According to r2SCAN on HSE06 geometries, hafnium replacing silicon complexed with boron replacing silicon in low quartz (silicon(IV) oxide) (charge 0, spin 1/2, about C1 symmetry, nucleus: Hf with 4 O at 1.90 to 2.03 Å, part of the defect, 2.03 Å from the atom with the most spin) has a ∫(ρ↑ − ρ↓) dV over the atom's Voronoi cell of 0.003 electrons.

At the harmonic transition-state theory on optB88-vdW//rev-vdW-DF2 level, Co(CH2CHCH2)(CO)2* dissociation into Co(CH2CHCH2)(CO)* and CO* on the Co/Si-terminated CoSi2(110) surface (remark: the same calculation in rev-vdW-DF2 missed its lab check on barriers; the saddle is mainly another motion than the bond's breaking) shows a 200 °C forward rate constant, log10(k/s⁻¹) of 7.3, a 300 °C forward rate constant, log10(k/s⁻¹) of 8.2, a 400 °C forward rate constant, log10(k/s⁻¹) of 8.9 and a log10 of the reverse rate constant in s⁻¹ at 300 °C, per site at unit coverages of 5.4.

According to ωB97X-D3(BJ), the transition state for the gas-phase protolysis reaction PtHCl(CO)2 + H2 → PtH2(CO)2 + HCl (on the S = 0 spin surface) has an unsigned imaginary frequency νi of 713 cm⁻¹, a Pt–H bond length (additional bond between the reactants) of 1.84 Å, a Mayer bond order (MBO) of the additional Pt–H bond linking the reactants of 0.26 and a Hirshfeld partial charge summed over the first reactant's atoms of -0.04 e.

At the RPBE//rev-vdW-DF2 level, the reaction Zr(Cp)* → Zr(cyclo[CCHCHCHCH])* + H* on Al-terminated D023-ZrAl3(110) (remark: this method puts whole depositions too far uphill) shows a ΔE of reaction with adsorbates at infinite separation of 0.76 eV.

At the binary-encounter-Bethe (BEB) theory on G0W0 levels//ωB97X-D3(BJ) level, gaseous Si(CH2Ph)Cl3 (name: (benzyl)trichlorosilane) (remark: not checked against measurements) shows a ⟨σ_ion v⟩ for Maxwellian electrons at kT_e = 2 eV of 7.3e-16 m³/s, a ⟨σ_ion v⟩ for Maxwellian electrons at kT_e = 3 eV of 5.9e-15 m³/s, a ⟨σ_ion v⟩ for Maxwellian electrons at kT_e = 5 eV of 3.9e-14 m³/s and a ⟨σ_ion v⟩ for Maxwellian electrons at kT_e = 10 eV of 2.1e-13 m³/s.

According to LAK on r2SCAN geometries, a Ga atom (bonded to 5 O; 3.49 Å from the defect) at an O vacancy holding two H (charge 0; as two H on metals; the missing O was bonded to 3 Ga and 1 Zn; nearest metals Ga at 1.7 Å, Ga at 2.0 Å, Ga at 2.4 Å, Zn at 2.7 Å and Ga at 3.5 Å) in a-InGaZnO (In:Ga:Zn = 1:4:1) (remark: such values missed their lab check; a learned potential made the glass) has a ⁷¹Ga QCC (C_Q) of 16.0 MHz.

At the GGA-PBEsol level, rs-GaN with 12.5 cation% Be and 12.5 cation% Hf (zero external stress, random alloy modelled by one Ga36Be6Hf6N48 SQS) (remark: not checked against measurements) shows a lattice parameter a of 4.268 Å.

At the PBE0-D3(BJ) on r2SCAN+rVV10 geometries level, the reaction Si-O + CH3OH → Si-OCH3 + H-O of one molecule with one Si-O bond in La2Si2O7 glass (at one 1.63 Å bond picked for a low transition state and for a low product, with the attacked Si bonded to 4 O, and the leaving O to 1 Si and 2 La at angles of 100° and 130° to the bond) (remark: a learned potential made the glass) shows a theoretical HOMO–LUMO gap at Γ of the initial molecule-free cell of 6.59 eV, a theoretical reactant-state energy gap of the cell at the Gamma point (molecule alongside) of 6.76 eV and a theoretical Γ-point band gap of the product supercell of 6.89 eV.

According to LAK on r2SCAN geometries, an O atom (bonded to 3 In and 1 Zn; 2.93 Å from the defect) at an O vacancy (charge 0; the missing O was bonded to 4 In; nearest metals In at 1.4 Å, In at 2.1 Å, In at 2.2 Å, In at 2.5 Å and In at 3.8 Å) in a-InGaZnO (In:Ga:Zn = 10:1:1) (remark: such values missed their lab check; a learned potential made the glass; it may ionize in a larger cell) has a NQCC C_Q for ¹⁷O of 2.04 MHz.

At the r2SCAN molecular dynamics level, the recoil ejection of HfCl from the surface of amorphous HfO2 surface with 6.7 nm⁻² OH, modified by OH→Cl replacement at 6.7 nm⁻² (HfCl with its bridging ligands kicked collectively along the outward normal, 3 Hf–O + 3 Hf–Cl + 1 Cl–Hf bonds to the surface, Hf depth 3.66 Å below the top atom, cell area 1.19 nm², 0 K) (remark: not checked against measurements; may be off, as the trajectory didn't conserve energy well; a learned potential made the glass) shows an estimated outward kinetic energy Ek retained by HfCl4 after ejection by a recoil of 15.38 eV of 0.62 eV.

At the rev-vdW-DF2 level, an ordered monolayer of the phosphonic acid C10H6F17O3P (R-PO(OH)2 → RPO3H* + H*, R = 1H,1H,2H,2H-perfluorodecyl, H* on a surface anion) on bare GaN(10-10) (2.03 molecules per nm², 1 per cell) (remark: this kind of calculation missed its lab check; such changes were mostly too negative; protons moved, so the layer isn't quite the equation's product) shows a work function shift ΔΦ on coating (vacuum-level step, excluding band bending) of 0.59 eV.

At the HISS level, an N dangling bond backed by three Ga, with the N replaced by S, near the SiO2/polar GaN interfaces (depth 1.1 Å in the GaN, N-polar (000-1) face against SiO2, interface 2) (remark: one site in one model; a metastable level in HSE06; the defect moves or rebonds away from this site; the same calculation in HSE06 missed its lab check) shows an E(+2/+1) − EV, with EV of GaN of 1.82 eV.

At the HSE06 on r2SCAN geometries level, a Ga atom (bonded to 5 O; 3.54 Å from the defect) at an O vacancy holding one H (charge +1; as H on metal; the missing O was bonded to 2 Ga and 1 Zn; nearest metals Ga at 1.6 Å, Zn at 2.3 Å, Ga at 2.8 Å, Ga at 2.8 Å and Ga at 3.2 Å) in a-GaZnO (Ga:Zn = 5:1) (remark: such values missed their lab check; a learned potential made the glass) shows a ⁷¹Ga QCC (C_Q) of -17.3 MHz.

According to HSE06-D3(BJ)//r2SCAN+rVV10, the reaction N2H4(g) + C2H5* → N2H3* + C2H6(g) (exchange with a surface group; the molecule's H atom bonds to the surface group's C atom, and the rest of the molecule stays on the surface) at a surface Al atom on AlN(0001) surface, elsewhere covered by H (H on three top atoms in four, a neighbouring Al bears H, 1.00 nm² cell) (remark: its k-points omit Γ, so the gap may be too wide; the surface rearranged as it relaxed) has a slab LUMO energy relative to vacuum after the reaction step (any gaseous product removed) of -2.70 eV.

According to rev-vdW-DF2//r2SCAN+rVV10, N-covered Mo(211) at a coverage of 12.4 N atoms/nm², starting from the clean surface (0.97 nm² supercell) (remark: a rebuilt layer, which a real surface needn't reach; r2SCAN+rVV10 missed its lab check on level shifts; r2SCAN+rVV10's magnetism here may be an artefact) has a work function Φ of 5.14 eV and a work function shift with respect to the unmodified surface of 0.78 eV.

At the binary-encounter-Bethe (BEB) theory on G0W0 levels//ωB97X-D3(BJ) level, gaseous ReI (name: rhenium monoiodide) (remark: not checked against measurements; a ground state's spin is unsure) shows a total electron-impact ionization cross section at 8 eV of 0.0600 Å², a total electron-impact ionization cross section at 10 eV of 0.657 Å², a total electron-impact ionization cross section at 12 eV of 2.05 Å², a total electron-impact ionization cross section at 15 eV of 4.48 Å², a total electron-impact ionization cross section at 20 eV of 7.40 Å² and a total electron-impact ionization cross section at 30 eV of 10.6 Å².

According to rev-vdW-DF2, H loss from Si2H6* to give SiH3SiH2* and H* on the Si-terminated (112) facet of tetragonal-phase MoSi2 already carrying 5.6 I adatoms per nm² (supercell area of 1.24 nm²) (remark: this method missed its lab check on clean surfaces' barriers; the barrier may be far too high, as the path may not begin at the reactant's lowest pose; the surface itself rearranges; the layer rearranges into a higher form than its reference, and a lower one may exist; the search may have missed a lower arrangement of the layer) has a TS energy vs. gas-phase reactant of 0.40 eV and a transition-state destabilization relative to the clean surface, both energies referenced to the gas (positive = less stable) of 0.37 eV.

At the PW6B95-D3(BJ)//ωB97X-D3(BJ) level, the gas-phase formation of WH2Br3 and AlH2Br from WHBr4 and AlH3 via ligand exchange (remark: not checked against measurements; strong spin-orbit coupling is left out) shows a heat of reaction ΔH at 298 K of -71.5 kJ mol⁻¹.

At the LAK on r2SCAN geometries level, an O atom (of a hydroxyl; neighbours Ga at 1.92 Å (which has 4 O), Ga at 1.98 Å (4 O); H at 0.977 Å; 0.98 Å from the defect) at interstitial H (charge +1; as a hydroxyl; nearest metals Ga at 2.4 Å, Ga at 2.5 Å, Ga at 2.5 Å, Ga at 2.6 Å and In at 3.2 Å) in a-InGaO (In:Ga = 1:1) (remark: such values missed their lab check; a learned potential made the glass) shows a NQCC C_Q for ¹⁷O of 6.00 MHz and a quadrupolar asymmetry parameter ηQ of 0.84.

At the PBEsol (partly with r2SCAN force constants) + T-matrix and Boltzmann transport level, chromium replacing aluminum in zinc-blende aluminum monophosphide (q = +1, S = 2/2, without phonon–carrier scattering, n_def = 1×10²⁰ cm⁻³) (remark: the same calculation in r2SCAN missed its lab check on dopants that give free carriers; the defect's scattering is probably a little low; leaves out scattering by the defect's spin or reorientation) shows a phononic thermal conductivity kph at 200 K of 86.0 W/m-K, a phononic thermal conductivity kph at 400 K of 42.4 W/m-K and a phononic thermal conductivity kph at 600 K of 28.2 W/m-K.

At the RPBE//rev-vdW-DF2 level, the reaction Si2H6* → SiH3SiH2* + H* on Si-terminated Mo3Si(110) precovered with 5.9 I per nm² (1.35 nm² cell) (remark: not checked against measurements; it may split as it lands) shows a ΔE of reaction with adsorbates at infinite separation of 0.89 eV.

According to HSE, a carbon vacancy complexed with silicon at a substitutional site in cubic carbon (C) (Fd-3m, cubic) (M_tot = 1 μ_B at q = -1, M_tot = 0 μ_B at q = -2) (remark: such values missed their lab check) has a photoluminescence linewidth at 0 K for recombination of a conduction-band electron with the defect in charge state -1 of 0.22 eV and an emission bandwidth at 0 K for hole capture by a center of charge -2 of 0.21 eV.

At the DD-PBE0 on HSE06 geometries level, vanadium replacing zirconium in monoclinic zirconium(IV) oxide (charge -2, spin 3/2, about C1 symmetry, nucleus: O with 2 Zr at 1.97 to 2.09 Å and 1 V at 2.05 Å, 2.05 Å from the atom with the most spin) shows a ¹⁷O isotropic hyperfine coupling constant of 3.03 MHz, an electron–nuclear dipolar coupling constant T for ¹⁷O (A∥ = A_iso + 2T) of -0.70 MHz, a ¹⁷O quadrupole coupling constant of 0.33 MHz and a ∫(ρ↑ − ρ↓) dV over the atom's Voronoi cell of 0.039 electrons.

At the optB88-vdW//rev-vdW-DF2 level, the reaction RhO* → Rh* + O* on Rh(100) (remark: this method puts whole depositions too far uphill) shows a ΔE of reaction with adsorbates at infinite separation of -0.14 eV.

At the CCSD(T)//ωB97X-D3(BJ) level, the gas-phase reaction TiH3Br + H2 → TiH4 + HBr (remark: the same calculation in ωB97M-V missed its lab check on transition metals' reaction enthalpies) shows a heat of reaction ΔH at 298 K of 209.9 kJ mol⁻¹.

According to HSE, the molybdenum interstitial in 2H-tungsten(IV) selenide (remark: a lower state may be missing; less sure for a partly filled d or f shell; a charge may not be stable; this method missed its lab check) has a (+3/+2) triple donor level above the valence band of 0.01 eV, a (+3/+2) triple donor level below the conduction band of 1.50 eV, a (0/-1) acceptor level above the valence band of 1.48 eV and a (0/-1) acceptor level below the conduction band of 0.04 eV.

According to BEEF-vdW on rev-vdW-DF2 geometries, an ordered monolayer of the thiol C6H5F9S (R-SH → RS* + ½ H2, R = 1H,1H,2H,2H-perfluorohexyl) on clean copper (100) surface (packing density 2.63 molecules/nm², 1 per supercell) (remark: this kind of calculation missed its lab check; without the metal adatoms that real thiolates bind; such changes were mostly too negative) has a work function change upon coating of -0.58 eV.

At the rev-vdW-DF2//r2SCAN+rVV10 level, the removal of one surface atom as SrCl2(g) on SrTiO3(001) (tetragonal, SrO-terminated), starting from the bare surface, with 0.8 O per square nanometre exchanged for 2 Cl apiece (1.21 nm² supercell) (remark: not checked against measurements; an upper bound) shows a removal energy at the easiest site found, with any ligands taken from the surface of 5.63 eV.

At the r²SCAN level, titanium replacing hafnium complexed with lanthanum replacing zirconium in hafnium zirconate (HfZrO4) (Pc, monoclinic) (polar orthorhombic phase, Hf and Zr in alternate (001) planes, charge -1, atom: Ti with 7 O at 1.85 to 2.42 Å, part of the defect) shows a QTAIM atomic charge of Ti in the ground state of 2.30 e.

At the HSE06 on r2SCAN+rVV10 geometries level, tetragonal HfO2:La,P (P42/nmc, 3.12% La and 3.12% P relative to all cations) (zero external stress, random alloy modelled by one Hf30LaPO64 SQS) (remark: not checked against measurements; the tetragonal cell is distorted, and is tetragonal only on average) shows a HOMO offset relative to the polar orthorhombic Pca2_1 phase, with levels aligned at the anions of -0.27 eV and a conduction band minimum relative to that of the polar Pca21 phase (aligned at the anions) of 0.19 eV.

According to rev-vdW-DF2, CH3OH* → CH3O* + H* on acac-precovered Ir(211) (1.6 acac/nm²) (1.82 nm² cell, acac: acetylacetonate) (remark: this method missed its lab check on clean surfaces' barriers; the layer has a lower arrangement that the search missed; the barrier may be too high, as the path starts above the reactants' lowest state; the search may have missed a lower arrangement of the layer) has a forward barrier Ea,fwd, referenced to the adsorbed reactant of 0.89 eV and a reverse activation barrier from the separately adsorbed products of 1.37 eV.

At the PBE0-D3(BJ)//ωB97X-D3(BJ) level, the gas-phase formation of GeH3Cl and BHCl2 from GeH4 and BCl3 via ligand exchange (remark: not checked against measurements) shows a heat of reaction ΔH at 298 K of 9.6 kJ mol⁻¹.